## zinc-blende BP in F-43m, Ta on B's site, neutral, 2 unpaired electrons, 1e20 defects/cm³
HSE06 (partly with r2SCAN force constants) + T-matrix and Boltzmann transport results
remark: the same calculation in r2SCAN missed its lab check; leaves out scattering by the defect's spin or reorientation; from a small supercell, whose images affect the defect strongly
average phonon-defect relaxation rate 1/τ at 1.5 THz, mass mismatch only: 1.4 ns⁻¹
average phonon-defect relaxation rate 1/τ at 2 THz, mass mismatch only: 6.1 ns⁻¹
average phonon-defect relaxation rate 1/τ at 3 THz, mass mismatch only: 130 ns⁻¹
average phonon-defect relaxation rate 1/τ at 4 THz, mass mismatch only: 720 ns⁻¹
average phonon-defect relaxation rate 1/τ at 6 THz, mass mismatch only: 80 ns⁻¹
average phonon-defect relaxation rate 1/τ at 8 THz, mass mismatch only: 71 ns⁻¹

## HCO* → CH* + O* on the Si-terminated TaSi₂(10-12) surface
harmonic transition-state theory on rev-vdW-DF2 results
remark: this method missed its lab check on barriers
log₁₀ of the forward rate constant kf (s⁻¹) at 200 °C: 10.6
log₁₀ of the forward rate constant kf (s⁻¹) at 300 °C: 11.1
log₁₀ of the forward rate constant kf (s⁻¹) at 400 °C: 11.4

## amorphous indium gallium oxide with an atomic In:Ga ratio of 2:1, O atom (bonded to 4 In; 3.18 Å from the defect) at an O vacancy (charge 0; the missing O was bonded to 4 In; nearest metals In at 1.9 Å, In at 2.1 Å, In at 2.2 Å, In at 2.6 Å and In at 3.6 Å)
HSE06 on r2SCAN geometries results
remark: such values missed their lab check; a learned potential made the glass; it may ionize in a larger cell
¹⁷O C_Q: 2.27 MHz

## In/Nb co-substituted Hf₀.₅Zr₀.₅O₂ (monoclinic, P21/c) with cation fractions of 12.5% and 12.5%, respectively, fully relaxed Hf₁₂Zr₁₂In₄Nb₄O₆₄ supercell, one special quasi-random structure
hybrid DFT (HSE06) results
orientationally averaged static dielectric constant, clamped cell: 19.8
lowest principal static dielectric constant at constant strain: 16.0
median principal value of the static relative permittivity tensor, constant strain: 20.8
greatest principal value of the static relative permittivity tensor at zero strain change: 22.5

## SiMe3Cl adsorbed on bare Si(100), with buckled dimers (p(2×2)), coverage 0.85 per nm², intact
RPA@PBEsol//r2SCAN+rVV10 results
remark: not checked against measurements; at best metastable, as a reacted form is lower in r2SCAN+rVV10
adsorption energy, defined as E(adsorbate/surface) − E(surface) − E(free adsorbate): -0.49 eV

## reaction HfH₂F(g) + e⁻ → HfH₂(g) + F⁻(g)
r2SCAN-D4//ωB97X-D3(BJ) results
remark: not checked against measurements; a structure keeps a stray imaginary mode
thermochemical threshold Eth(0 K): 3.90 eV

## gas-phase dissociation SiF2(NEt2) → SiF2 + NEt2
ωB97M-V//ωB97X-D3(BJ) results
remark: not checked against measurements
dissociation energy at 0 K: 1.82 eV

## SiO₂/Si₀.₇₅Ge₀.₂₅(001) strained to Si, Ge atom (bonded to 4 Si at 2.41 to 2.66 Å; 2.4 Å from the defect's centre; 2.3 Å into the Si0.75Ge0.25 from the interface) at a Ge vacancy (charge 0; 0.5 Å into the Si0.75Ge0.25 from the interface) in a stack
r2SCAN ΔSCF on HSE06 geometries results
remark: atoms' shifts narrowly missed their lab check; one small model of the interface; the alloy is an ordered stand-in; atoms move off their sites
XPS binding-energy shift of Ge 2p from the same atom's defect-free value: 0.10 eV

## Si substituting for Al at the metastable form of the coincidence interface of IrAl(110) with O-terminated α-quartz SiO2(0001), substituting for Al 0.3 Å from the interface plane, towards the SiO2, one solute atom per 1.27 nm², matched at 10:6 surface cells, rotated by 0°, SiO2 strained by 1.4% and -0.6%
DFT (r2SCAN) results
remark: not checked against measurements; an idealized interface, with no sites tried inside the SiO2; the partner has distorted; the clean interface may be only metastable; the host has moments that may be an artifact
segregation energy relative to a substitutional site in bulk IrAl (negative = favorable segregation): -1.27 eV

## 3-cation-layer free-standing (001) slab of α-PbO₂-structured TiO₂ (Pbcn), 4.5 x 5.5 x 4.9 Å reference cell for hkl, uncovered surfaces
r2SCAN+rVV10 results
remark: not checked against measurements
effective CN in cation plane 1, numbered from the surface inward and averaged over both faces: 4.4
effective CN in cation plane 2, numbered from the surface inward and averaged over both faces: 5.8

## SiClF(ads) → SiF(ads) + Cl(ads) on Si-terminated IrSi(011) (axes b < a < c)
rev-vdW-DF2 results
breaking Si-Cl bond distance at the TS: 3.58 angstrom
absolute value of the transition-state imaginary frequency, frozen slab: 129 cm^-1
net adsorbate charge at the transition state from Bader analysis: 0.24 e
ZPE correction to the forward barrier: -0.02 eV

## bare Mo(110), reaction Mo(cht)(CO)3 → Mo(cht)(CO)2* + CO* (Mo(cht)(CO)3 = tricarbonyl(cycloheptatriene)molybdenum) at a full inhibitor layer of bis(dimethylamino)dimethylsilane (bound by SiMe2(NMe2)2 → SiC6H17N2* + ½ H2; 2.0 per nm²), 1.54 nm² cell
rev-vdW-DF2//r2SCAN+rVV10 results
remark: not checked against measurements; the inhibitors move aside, over an unknown barrier
final-state energy with products adsorbed, relative to reactants at infinite separation: -2.71 eV